diamond cubic Si [Fd-3m], B on Si's site next to a vacancy of Si, charge 0, spin 1/2, about Cs symmetry, nucleus: Si with 4 Si at 2.34 to 2.38 Å, 5.94 Å from the atom with the most spin, mean of 2 alike by HSE06 hybrid DFT (remark: the isotropic part lacks core polarization) → smallest-magnitude principal value of the ²⁹Si hyperfine tensor -15.5 MHz, ²⁹Si A-tensor principal component of second-largest magnitude -15.9 MHz, largest-magnitude principal value of the ²⁹Si hyperfine tensor -25.7 MHz
4H-SiC [P63mc], interstitial Ti, 4H polytype, charge +1, spin 3/2, about C3v symmetry, nucleus: Si with 4 C at 1.79 to 1.98 Å and 1 Ti at 2.22 Å, 2.22 Å from the atom with the most spin, mean of 3 alike by HSE06 hybrid DFT (remark: the isotropic part lacks core polarization) → smallest-magnitude principal value of the ²⁹Si hyperfine tensor 0.48 MHz, ²⁹Si A-tensor principal component of second-largest magnitude -0.66 MHz, largest-magnitude principal value of the ²⁹Si hyperfine tensor -7.17 MHz
beta-Si3N4, vacancy–O complex (VN–ON), charge +1, spin 1/2, on the N site with 3 Si at a mean 1.73 Å and the N site with 3 Si at a mean 1.74 Å, about Cs symmetry, nucleus: Si with 3 N at 1.72 to 1.75 Å, 2.71 Å from the atom with the most spin by HSE06 hybrid DFT (remark: this charge is never the stable one; the isotropic part lacks core polarization) → smallest-magnitude principal value of the ²⁹Si hyperfine tensor -223 MHz, ²⁹Si A-tensor principal component of second-largest magnitude -223 MHz, largest-magnitude principal value of the ²⁹Si hyperfine tensor -280 MHz